According to transition-state theory on optB88-vdW//r2SCAN+rVV10, the reaction HfCp2Me2 → Hf(C5H5)2Me* + Me* (HfCp2Me2 = bis(cyclopentadienyl)dimethylhafnium) at a full inhibitor layer of butylphosphonic acid (bound by BuPO3H2 → PC4H10O3* + ½ H2; 5.4 per nm²), less one molecule per cell, on bare W(110) surface (1.48 nm² cell, gas at 10 Pa) (remark: not checked against measurements; from a constrained structure, not a true saddle; its electronic state is in doubt; the inhibitors move aside, over an unknown barrier; the reference layer relaxed to a lower form; with estimated vibrations) has a decadic logarithm of the rate coefficient in s⁻¹ for reaction out of the adsorbed state at 250 °C of -47.1.

According to transition-state theory on ωB97M-V//r2SCAN+rVV10, the reaction Ru(CO)3(tmm·H)* + H2 → Ru(CO)2(tmm·H)(H2)* + CO on amorphous SiO2 with 4.1 OH per nm², carrying the product of O-H* + Ru(tmm)(CO)3 → O-Ru(CO)3(tmm·H)* (1.45 nm² cell, gas at 10 Pa) (remark: not checked against measurements; a lower path may exist; one patch of a glass that a learned potential made; the ligand could probably leave far faster unaided; the slab has a lower form; with estimated vibrations) has a decadic logarithm of the rate coefficient in s⁻¹ for reaction out of the adsorbed state at 250 °C of -1.8.

At the transition-state theory on optB88-vdW//r2SCAN+rVV10 level, the reaction [C5H7O2]* + Mo(cht)(CO)3 → [C5H7O2]Mo(cht)(CO)2* + CO (Mo(cht)(CO)3 = tricarbonyl(cycloheptatriene)molybdenum) at a full inhibitor layer of acetylacetone (enol) (bound by Hacac + OH* → C5H7O2* + H2O; 3.6 per nm²), less one molecule per cell, on amorphous Al2O3 with 7.2 OH/nm² (1.11 nm² cell, gas at 10 Pa) (remark: not checked against measurements; a lower path may exist; from a constrained structure, not a true saddle; one patch of a glass that a learned potential made; the slab has a lower form; the top may be a constrained point on the way into the layer; with estimated vibrations) shows a decadic logarithm of the rate coefficient in s⁻¹ for reaction out of the adsorbed state at 250 °C of -14.4.

At the transition-state theory on rev-vdW-DF2//r2SCAN+rVV10 level, the reaction O-H* + Ru(tmm)(CO)3 → O-Ru(CO)3(tmm·H)* (Ru(tmm)(CO)3 = tricarbonyl(trimethylenemethane)ruthenium) at a full inhibitor layer of acetylacetone (enol) (bound by Hacac + OH* → C5H7O2* + H2O; 3.3 per nm²) on amorphous HfO2 with 6.7 OH per nm² (1.19 nm² cell, gas at 10 Pa) (remark: not checked against measurements; a higher saddle may lie on the way; a surface atom is drawn up, over an unknown barrier; an unconfirmed saddle; one patch of a glass that a learned potential made; with estimated vibrations) shows a decadic logarithm of the rate coefficient in s⁻¹ for reaction out of the adsorbed state at 250 °C of -14.5.

According to transition-state theory on optB88-vdW//r2SCAN+rVV10, the reaction [C2H3O2]* + Hf(OtBu)4 → OtBu* + [C2H3O2]Hf(OtBu)3 (Hf(OtBu)4 = tetrakis(tert-butoxo)hafnium) at a full inhibitor layer of acetic acid (bound by AcOH + NH2* → C2H3O2* + NH3; 4.3 per nm²) on amorphous Si3N4 surface with 4.3 NH2 nm⁻² and 4.3 NH nm⁻² (1.16 nm² cell, gas at 10 Pa) (remark: not checked against measurements; a higher saddle may lie on the way; crowded by its periodic images; from a constrained structure, not a true saddle; its edge-sharing tetrahedra may be unusually reactive; one patch of a glass that a learned potential made; the slab has a lower form; with estimated vibrations) has a decadic logarithm of the rate coefficient in s⁻¹ for reaction out of the adsorbed state at 250 °C of -16.1.

At the transition-state theory on rev-vdW-DF2//r2SCAN+rVV10 level, the reaction O-[C3H9Si]* + Ru(EtCp)2 → O-Ru(EtCp)* + [C3H9Si]EtCp (Ru(EtCp)2 = bis(ethylcyclopentadienyl)ruthenium) at a full inhibitor layer of (dimethylamino)trimethylsilane (bound by SiMe3(NMe2) + H* → SiC3H9* + C2H7N; 2.8 per nm²), less one molecule per cell, on Cu2O(100) with 5.6 bridging OH per nm² (a model of copper's native oxide) (1.43 nm² cell, gas at 10 Pa) (remark: not checked against measurements; from a constrained structure, not a true saddle; with estimated vibrations) shows a decadic logarithm of the rate coefficient in s⁻¹ for reaction out of the adsorbed state at 250 °C of -35.8.

According to transition-state theory on rev-vdW-DF2//r2SCAN+rVV10, the reaction Hf(NMe2)4 → Hf(NMe2)3* + NMe2* (Hf(NMe2)4 = tetrakis(dimethylamido)hafnium) at a full inhibitor layer of butylamine (bound by BuNH2 → C4H10N* + ½ H2; 6.1 per nm²), less one molecule per cell, on bare Cu(111) surface (1.48 nm² cell, gas at 10 Pa) (remark: not checked against measurements; a surface atom is drawn up, over an unknown barrier; from a constrained structure, not a true saddle; the inhibitors move aside, over an unknown barrier; with estimated vibrations) has a decadic logarithm of the rate coefficient in s⁻¹ for reaction out of the adsorbed state at 250 °C of -27.4.

At the transition-state theory on optB88-vdW//r2SCAN+rVV10 level, the reaction Ru(tmm)(CO)3 → Ru(tmm)(CO)2* + CO* (Ru(tmm)(CO)3 = tricarbonyl(trimethylenemethane)ruthenium) at a full inhibitor layer of 1,3-dimethylimidazol-2-ylidene (bound by IMe → C5H7N2* + ½ H2; 3.8 per nm²) on bare Ru(0001) (1.57 nm² cell, gas at 10 Pa) (remark: not checked against measurements; from a constrained structure, not a true saddle; with estimated vibrations) shows a decadic logarithm of the rate coefficient in s⁻¹ for reaction out of the adsorbed state at 250 °C of -29.1.

According to transition-state theory on optB88-vdW//r2SCAN+rVV10, the reaction Mo(PhEt)2 → Mo(PhEt)* + PhEt* (Mo(PhEt)2 = bis(ethylbenzene)molybdenum) at a full inhibitor layer of butanal (bound by butanal → C4H7O* + ½ H2; 5.6 per nm²), less one molecule per cell, on clean TiN(100) (1.78 nm² cell, gas at 10 Pa) (remark: not checked against measurements; from a constrained structure, not a true saddle; with estimated vibrations) has a decadic logarithm of the rate coefficient in s⁻¹ for reaction out of the adsorbed state at 250 °C of -67.5.